Within PBE, ordered Ta0.5Nb0.5Si0.5Ge0.5 [Pmm2] is found to have a formation energy of -0.2 eV/atom.
Within PBE, a nanosheet of molybdenum(IV) selenide (uniaxial strain of +2.4% in the sheet plane, transverse to the shortest primitive vector, no Poisson relaxation) is found to have an electron affinity (EA) of 4.0 eV.
Within SevenNet-l3i5+D3(BJ) (machine-learned potential), ordered GaTe0.25Se0.5S0.25 [P3m1] is found to have a C44 of 5.18 GPa and a Voigt-Reuss-Hill Poisson ratio ν_VRH of 0.330.
Within r²SCAN, dilithium metasilicate [Cmc2_1] is found to have a conduction-band effective mass of 0.57 m_0.
A nanosheet of SbAlSeTe2 was studied in PBE (remark: doubtful), where its E_vac − E_VBM equals 4.6 eV.
TiSiO4 [I41md] was studied in SevenNet-0+D3(BJ) (machine-learned potential), where its K0 equals 271 GPa.
Within GFN1-xTB (tight binding), ZrSi5N8 [I-4] is found to have a mean atomic volume of 11 A^3/atom.
Within rVV10, Ge2As2Te5 [P-3m1] (P-3m1 order with 43% unlike pairs) is found to have a formation energy of 0.0 eV/atom.
Within PBE+U, ordered Cs0.5Rb0.5FeF4 [P4/nmm] is found to have a formation energy of -2.9 eV/atom.
Within r²SCAN, HfNb2TiC4 [R3m] is found to have a formation energy of -0.9 eV/atom.
LiHg3 [P63/mmc] (+2.4% biaxial strain in the (0001) plane) was studied in PBEsol, where its cell length a equals 6.393 Å, its c lattice constant equals 4.644 Å, its ρ equals 12.30 g cm⁻³, its mean NN distance equals 2.932 Å, its shortest Li–neighbor distance in the first coordination shell equals 2.932 Å and its maximum first-shell bond length around lithium equals 3.197 Å. Measurements on unstrained LiHg3 (Ni3Sn type, P63/mmc) find a = 6.24, c = 4.79 Å.
Within PBEsol, Ga5AlAs6 [Cm] (-0.8% axial strain in the [001] direction) is found to have a maximum first-shell bond length around arsenic of 2.466 Å and a mean transverse strain ε_trans of 0.200 %.
Within PBE0, ordered Ba0.5Sr0.5Hf0.5Ti0.5O3 [Pmmm] is found to have a calculated energy band gap of 4.6 eV.
Mn2IrNi [C2/m] was studied in PBEsol, where its mean atomic volume equals 12 A^3/atom.
Within HSE06@PBE, PbZnSiSe4 [I-4] is found to have a calculated energy band gap of 1.6 eV.
A nanosheet of lead monosulfide was studied in HSE06@PBE, where its calculated energy band gap equals 2.1 eV.
Within PBE, ordered In0.5Ga0.5P0.75Sb0.25 [Cm] is found to have a mean atomic volume of 26 A^3/atom.
Within PET-OMat-S (machine-learned potential), Mn3CuAu2Sn2 [Amm2] is found to have a mean atomic volume of 17 A^3/atom.
HfZrN2 [P4mm] was studied in PBE, where its average DOS within approximately ±0.4 eV of the Fermi level equals 0.300 states/eV per atom.
YScSi2O7 [C2/m] (C2 configuration, 67% heteroatomic pairs) was studied in PBE, where its formation energy equals -3.2 eV/atom.
ScCd [Pm-3m] (lattice fixed to that of ScRu) was studied in PBE, where its average DOS within approximately ±0.2 eV of the Fermi level equals 1.221 states/eV per atom and its average band velocity magnitude at EF equals 2.912 10⁵ m/s.
ordered Ge2.5Si0.5N4 [I-4] (+1.2% (001) biaxial strain) was studied in LDA (remark: doubtful), where its direction-averaged hole mass mh (harmonic mean) equals 1.436 m_0.
manganese monoselenide [Pmc2_1] (-2% axial strain in the [100] direction) was studied in LDA, where its highest spin magnetic moment among all atomic sites equals 3.719 Bohr magnetons, its strain energy equals 1.145 meV per atom and its uniaxial stress σ (positive in tension) equals -0.807 GPa.
Within PBEsol, 4H-barium ruthenium trioxide (remark: doubtful) is found to have an average DOS within approximately ±0.4 eV of the Fermi level of 0.599 states/eV per atom.